crystal & symmetry & theory & result \\
\hline
HgIn8 & I4/mmm & r2SCAN & shortest Hg–In bond length 3.23 Å; first-neighbor distance r(In–In) 3.23 Å \\
FeCu3Al4 & P4/mmm & r2SCAN & shortest Fe–Al bond length 2.45 Å; shortest Cu–Al bond length 2.55 Å \\
CuPtS2 & Pmna & r2SCAN & shortest Cu–S bond length 2.29 Å; shortest Pt–S bond length 2.32 Å \\
CoIr6B3 & P21/m & r2SCAN & shortest Ir–B bond length 2.11 Å; shortest Co–Ir bond length 2.60 Å \\
SnS & P4/m & r2SCAN+rVV10 & shortest Sn–S bond length 2.56 Å \\
Ni5ZnGa2 & Cmmm & r2SCAN & shortest Ni–Zn bond length 2.43 Å; shortest Ni–Ga bond length 2.45 Å; first-neighbor distance r(Ni–Ni) 2.49 Å \\
MnPd3In2 & Cmmm & r2SCAN & shortest Mn–Pd bond length 2.71 Å; shortest Pd–In bond length 2.77 Å \\
MnPt3 & I4/mmm & r2SCAN & first-neighbor distance r(Pt–Pt) 2.76 Å; shortest Mn–Pt bond length 2.77 Å \\
CaFeCoGe2 & I-4m2 & r2SCAN & shortest Co–Ge bond length 2.38 Å; shortest Fe–Ge bond length 2.38 Å; shortest Ca–Ge bond length 3.12 Å \\
Nb5AlSb2 & I4/mcm & r2SCAN & first-neighbor distance r(Al–Al) 2.62 Å; first-neighbor distance r(Nb–Nb) 2.62 Å; shortest Nb–Al bond length 2.78 Å; shortest Nb–Sb bond length 2.80 Å \\
HfCrIn5 & P4/mmm & r2SCAN & shortest Cr–In bond length 2.78 Å; shortest Hf–In bond length 3.16 Å; first-neighbor distance r(In–In) 3.16 Å \\
Ba2RhCu2 & R-3m & r2SCAN+rVV10 & shortest Rh–Cu bond length 2.52 Å; shortest Ba–Cu bond length 2.91 Å \\